SnGe5N8 (space group Pm), neutral interstitial Cu atom, 28-atom cell, from the pure elements; PET-OMat-S (machine-learned potential); ΔEf: 1.50 eV
InGa3Al2As6 (space group P3m1), neutral Al interstitial, 36-atom cell, from the pure elements; PBE+D3(BJ) (remark: doubtful: it includes the strain energy of another functional's geometry); ΔEf: 2.47 eV
In3GaSe3S (space group P3m1), neutral In-on-Se antisite defect (site 3 of 3), 32-atom cell, from the pure elements; PBE+D3 (remark: doubtful: it includes the strain energy of another functional's geometry); ΔEf: 2.56 eV
MgCdZn2S4 (space group P3m1), neutral S vacancy (next to 1 Cd and 3 Zn), 32-atom cell, from the pure elements; MACE-MPA-0 (machine-learned potential); ΔEf: 3.21 eV
Al3FeCo2Ni2 (space group I4mm), neutral Co-on-Al antisite (site 1 of 3), 32-atom cell, from the pure elements; PBE (remark: doubtful: it includes the strain energy of another functional's geometry); ΔEf: 1.36 eV
Ba3CdF8 (barium cadmium fluoride) (space group Pm), neutral F vacancy (site 6 of 8), 24-atom cell, from the pure elements; PW91 (remark: doubtful: it includes the strain energy of another functional's geometry); ΔEf: 5.62 eV
Sn5SiGe6 (space group P3m1), neutral Ge vacancy (site 4 of 6), 36-atom cell, from the pure elements; PBE (remark: doubtful: it includes the strain energy of another functional's geometry); ΔEf: 0.53 eV
In6P3As2Sb (space group P-4m2), neutral In-on-As antisite defect, 24-atom cell, from the pure elements; MACE-MPA-0 (machine-learned potential); ΔEf: 1.47 eV
HfWO4 (hafnium tungsten oxide) (space group P4/mmm), neutral interstitial Cu atom, 24-atom cell, from the pure elements; PBE; ΔEf: 4.84 eV
GeSiC2 (space group P3m1), neutral Si-on-Ge antisite defect (site 1 of 2), under -1% of biaxial strain in the (0001) plane, 32-atom cell, from the pure elements; MACE-MPA-0 (machine-learned potential); ΔEf: -1.48 eV
Sr2SnS4 (strontium tin sulfide) (space group Ama2), neutral Sr vacancy (6-fold site), 28-atom cell, from the pure elements; PBE; ΔEf: 6.91 eV
PtPd5GeSi2 (space group P1), neutral Ge-on-Pd antisite (site 5 of 5), 27-atom cell, from the pure elements; r2SCAN; ΔEf: 2.33 eV
tantalum monocarbide (TaC) (space group I4/mmm), neutral interstitial N atom, under -2% of biaxial strain in the (001) plane, 32-atom cell, from the pure elements; PBE; ΔEf: 4.66 eV
gallium(III) arsenide (GaAs), neutral interstitial Cu atom, 32-atom cell, Ga-rich; PBE (remark: doubtful); ΔEf: 1.80 eV
CdZnSSe (space group Pmm2), neutral Se-on-S antisite defect, under +0.75% of biaxial strain in the (100) plane ({100} on the underlying tetragonal axes), 32-atom cell, from the pure elements; r2SCAN+rVV10; ΔEf: 0.29 eV
Ba2SrTi3O9 (space group Pmm2), neutral Ba vacancy, 30-atom cell, from the pure elements; r2SCAN (remark: doubtful: it includes the strain energy of another functional's geometry); ΔEf: 9.80 eV
Na2Zn2O3 (sodium zinc oxide) (space group P2_1/c), neutral O vacancy (3-fold site), 28-atom cell, from the pure elements; PBEsol; ΔEf: 3.71 eV
W2S3Se (space group P-6m2), neutral W vacancy (site 3 of 3), 36-atom cell, from the pure elements; LDA (remark: doubtful: it includes the strain energy of another functional's geometry); ΔEf: 6.38 eV
PdSeS (space group Pca2_1), neutral Pd vacancy, 24-atom cell, from the pure elements; LDA (remark: doubtful: it includes the strain energy of another functional's geometry); ΔEf: 1.89 eV
Pb3SnS4 (lead tin sulfide) (space group P4/mmm), neutral S vacancy (next to 5 Pb and 1 Sn), 32-atom cell, from the pure elements; r2SCAN; ΔEf: 2.29 eV
NbMoC2 (niobium molybdenum carbide) (space group Pmm2), neutral C vacancy (next to 4 Mo and 2 Nb), 32-atom cell, from the pure elements; PET-OMAD-S (machine-learned potential); ΔEf: 1.37 eV
bromargyrite (silver(I) bromide), neutral Br vacancy, 32-atom cell, Ag-rich; PET-OMat-S+D3(BJ) (machine-learned potential); ΔEf: 0.74 eV
TeSO6 (space group R-3), neutral Te vacancy, 32-atom cell, from the pure elements; PBEsol (remark: doubtful); ΔEf: 9.29 eV
Ba2AlSb (barium aluminum antimonide) (space group Amm2), neutral Ba vacancy (next to 4 Al, 8 Ba and 3 Sb), 32-atom cell, from the pure elements; PET-MAD-S 1.6 (machine-learned potential); ΔEf: 2.21 eV
ZrHfO4 (zirconium hafnium oxide) (space group P-4m2), neutral Hf interstitial, 24-atom cell, from the pure elements; SevenNet-0+D3(BJ) (machine-learned potential); ΔEf: 3.89 eV
Sc5Al2N7 (scandium aluminum nitride) (space group C2/m), neutral Sc vacancy (site 2 of 3), 42-atom cell, from the pure elements; PBEsol; ΔEf: 9.12 eV
Li2CuS2 (space group P-4m2), neutral Cu-on-Li antisite (site 1 of 2), under -1.5% of biaxial strain in the (001) plane (on the ordered crystal's own axes), 30-atom cell, from the pure elements; PBE; ΔEf: 1.56 eV
TaMoC2 (tantalum molybdenum carbide) (space group P-6m2), neutral Ta-on-Mo antisite defect, 36-atom cell, from the pure elements; r2SCAN; ΔEf: 0.02 eV
PbGe7 (lead germanide) (space group P3m1), neutral Pb vacancy, 32-atom cell, Pb-rich; LAK (remark: doubtful: it includes the strain energy of another functional's geometry); ΔEf: -0.07 eV
MgCdSSe (space group Pmm2), neutral Mg vacancy (site 1 of 3), 24-atom cell, from the pure elements; PBEsol; ΔEf: 4.93 eV
LiCoF4 (lithium cobalt fluoride) (space group P2_1/c), neutral Co vacancy, 36-atom cell, from the pure elements; PBE (remark: not the ground state; doubtful); ΔEf: 5.68 eV
Ga4P3N (space group P-43m), neutral N vacancy, 32-atom cell, from the pure elements; PBE; ΔEf: 2.00 eV